Simulation summary

Calculations on a random solid solution of Cu$_2$MgSiSe$_3$S (#31) with r²SCAN yield a formation energy per atom of -0.69 eV per atom. Calculations on rock salt yttrium monoselenide with r²SCAN yield a formation energy per atom of -2.01 eV per atom. Calculations on Ag$_3$CrF$_7$ (#8) with r²SCAN yield a formation energy per atom of -1.92 eV per atom. With r²SCAN, we obtain for a random alloy of Sc3InN0.75C0.25 (Pm-3m) a formation energy per atom of -1.16 eV per atom. Calculations on ZrAuGa (#194) with r²SCAN yield a formation energy per atom of -0.63 eV per atom. With r²SCAN, we obtain for a random solid solution of Mo$_{0.762}$V$_{0.238}$Si$_2$ (#180) a formation energy per atom of -0.45 eV per atom. Calculations on MgPd2Sb (Fm-3m) with r²SCAN yield a formation energy per atom of -0.59 eV per atom. Calculations on PbZrO3 (Amm2) with r²SCAN yield a formation energy per atom of -2.70 eV per atom. With r2SCAN+rVV10, we obtain for monoclinic K₂Hg₂PtCl₈ (C2/m) a formation energy per atom of -1.27 eV per atom. Calculations on a random solid solution of Sc$_{0.892}$Y$_{0.108}$N (#225) with r²SCAN yield a formation energy per atom of -2.13 eV per atom. With r2SCAN+rVV10, we obtain for a random solid solution of Ga$_{0.633}$Ru$_{0.367}$Sb (#216) (remark: The cell didn't keep the structure that is given, since its atoms moved up to 2.6 Å from their sites and it was strained by 10%, so its values are those of a distorted form) a formation energy per atom of 0.02 eV per atom. With r²SCAN, we obtain for La$_2$ZrS$_5$ (#62) a formation energy per atom of -2.30 eV per atom. Calculations on a random solid solution of BaYLaPdO$_5$ (#127) with r²SCAN yield a formation energy per atom of -2.91 eV per atom. With r²SCAN, we obtain for a random solid solution of Hf$_{0.233}$Mg$_{0.767}$Rh (#221) a formation energy per atom of -0.71 eV per atom. With r²SCAN, we obtain for a random solid solution of La$_3$Ir$_{0.5}$Sb$_{0.5}$O$_7$ (#63) a formation energy per atom of -3.01 eV per atom. With r²SCAN, we obtain for a random solid solution of Y$_{0.65}$Sc$_{0.35}$VO$_4$ (#88) a formation energy per atom of -3.21 eV per atom. With r²SCAN, we obtain for B19 MoIr (Pmma) a formation energy per atom of -0.34 eV per atom. With r²SCAN, we obtain for SrLaO$_2$(O$_2$) (#8) a formation energy per atom of -2.53 eV per atom. With r2SCAN+U+rVV10, we obtain for Mg$_2$MnBr$_6$ (#162) a formation energy per atom of -1.56 eV per atom. With r2SCAN+rVV10, we obtain for K2RuOsP2 (P-4m2) a formation energy per atom of -0.52 eV per atom. With r2SCAN+U, we obtain for Mg$_2$Mn(PO$_4$)$_2$ (#14) a formation energy per atom of -2.77 eV per atom. Calculations on a random solid solution of Hf$_2$Si$_{0.75}$Ga$_{0.25}$ (#140) with r²SCAN yield a formation energy per atom of -0.71 eV per atom. Calculations on a random solid solution of Pb$_{0.364}$Mg$_{0.636}$S (#225) with r2SCAN+rVV10 yield a formation energy per atom of -1.24 eV per atom. With r2SCAN+rVV10, we obtain for CrGeSe$_4$ (#12) a formation energy per atom of -0.41 eV per atom.